Computed values

Li₂PtH₆ [#225], substitutional Bi impurity at the Pt site, 1 in 8 by AM05 → calculated gap between filled and empty levels 0.000 eV
Ga8NP7 [R3] by DFT (LDA) → calculated gap between filled and empty levels 0.000 eV
In₈PAs₃Sb₄ [#6] by MS0 → calculated gap between filled and empty levels 0.000 eV
Ba₂LaTaO₆ [#12], substitutional Hf impurity at the La site, 1 in 4 by mTASK → calculated gap between filled and empty levels 0.000 eV
InGaAsSb [#17] by DFT-HSE06 → calculated gap between filled and empty levels 0.169 eV
pyrochlore-type In₂Si₂O₇, substitutional Pt impurity at the In site, 1 in 8 by DFT (LDA) → calculated gap between filled and empty levels 0.400 eV
GaB₂P₂Sb [#156], neutral vacant Ga site, 24-atom cell by DFT-PBEsol → calculated gap between filled and empty levels 0.000 eV
In₂Ga₂PSb₃ [#38], neutral Sb antisite on the P site, 32-atom cell by B3PW91 (remark: doubtful) → calculated gap between filled and empty levels 0.130 eV
AcHgO₆I [#149], neutral I self-interstitial, 27-atom cell by DFT-HSE06 → calculated gap between filled and empty levels 1.273 eV, net spin moment of the cell 1 μB, largest spin moment on one atom 0.535 μB
WMoS2Se2 [P-6m2], neutral Mo-on-W antisite (next to 6 S), 36-atom cell by GFN1-xTB (tight binding) (remark: doubtful: it relaxed to a cell whose proportions differ from the given one's by over 8%) → calculated gap between filled and empty levels 0.084 eV
CdHgSeTe [P3m1], Sb substituting for Se (site 1 of 3), 1 in 9 by DFT-HSE06 → calculated gap between filled and empty levels 0.000 eV
MgVO3 [Cmcm], Mo substituting for Mg, 25% Mo by DD-r2SCANH → calculated gap between filled and empty levels 2.527 eV, net spin moment of the cell 6 μB, largest spin moment on one atom 2.395 μB
Cd4Hg2Se5Te [P3m1], neutral Hg vacancy (site 1 of 2), 48-atom cell by optB88-vdW → calculated gap between filled and empty levels 0.000 eV
Hf3ZrSe5Te3 [Cm], P substituting for Se (site 5 of 5), 20% P by optPBE-vdW → calculated gap between filled and empty levels 0.000 eV
Sn2TiO4 [P42/mbc], Sc substituting for Sn, 1 in 8 by DFT-HSE06 → calculated gap between filled and empty levels 0.000 eV, net spin moment of the cell 1 μB, largest spin moment on one atom 0.232 μB
Cs₂SrSn₂Se₄ [#12], neutral Sn antisite on the Se site (7-fold site), 27-atom cell by DFT (LDA) → calculated gap between filled and empty levels 0.000 eV
M-type GdTaO4 [C2/c], Cr substituting for Ta, 1 in 4 by PBE0 → calculated gap between filled and empty levels 3.277 eV, net spin moment of the cell 29 μB, largest spin moment on one atom 6.848 μB
Ba2MgUO6 [Fm-3m], F substituting for O, 1 in 18 by DFT-HSE06 → calculated gap between filled and empty levels 1.570 eV, net spin moment of the cell 1 μB, largest spin moment on one atom 1.070 μB
MgCu₂GeTe₄ [#121] by r2SCAN+D3(BJ)-ATM → calculated gap between filled and empty levels 0.378 eV
2H-WS₂ [#194], substitutional Mg impurity at the W site, 1 in 8 by DFT (LDA) (remark: doubtful: the moment doesn't fit the electron count, so bands are partly filled on this k-mesh) → calculated gap between filled and empty levels 0.000 eV
geikielite (MgTiO₃), substitutional Ru impurity at the Ti site, 1 in 14 by r2SCAN0 → calculated gap between filled and empty levels 3.370 eV, net spin moment of the cell 2 μB, largest spin moment on one atom 1.380 μB
Mg2Cd2Se3Te [R3m], Bi substituting for Te, 1 in 4 by DFT-HSE06 → calculated gap between filled and empty levels 0.000 eV
MgZn2SSe2 [Cm], As substituting for Se (site 3 of 4), 1 in 8 by DFT-HSE06 → calculated gap between filled and empty levels 0.000 eV
SnB2TiO6 [R-3], V substituting for Ti, 1 in 4 by TM → calculated gap between filled and empty levels 0.000 eV
BaSc₂Se₄O₁₂ [#2], neutral Sc self-interstitial, 38-atom cell by DFT-HSE06 → calculated gap between filled and empty levels 1.331 eV, net spin moment of the cell 1 μB, largest spin moment on one atom 0.180 μB
calcium titanate-type MgAl₂O₄, substitutional Sn impurity at the Mg site, 1 in 6 by DFT-PBEsol → calculated gap between filled and empty levels 2.350 eV
HPbOI [Pnma], Sb substituting for Pb, 12.5% Sb by RS-DDH → calculated gap between filled and empty levels 1.893 eV, net spin moment of the cell 1 μB, largest spin moment on one atom 0.178 μB
hexagonal ZnTe [#186], substitutional Fe impurity at the Zn site, 25% Fe by DFT-r2SCAN → calculated gap between filled and empty levels 0.000 eV
Tl₅Te₂Br [#140], neutral vacant Br site, 32-atom cell by DSH → calculated gap between filled and empty levels 0.000 eV
InGa3N2As2 [P3m1], neutral In vacancy, 32-atom cell by DFT-HSE06 → calculated gap between filled and empty levels 0.000 eV
zinc blende ZnO, substitutional Pt impurity at the Zn site, 1 in 16 by r2SCAN+rVV10 (remark: doubtful: the cell's symmetry or starting geometry may have kept it from a lower structure) → calculated gap between filled and empty levels 0.000 eV
Na₂AgTlF₆ [#146] by DD-RSH-CAM → calculated gap between filled and empty levels 5.851 eV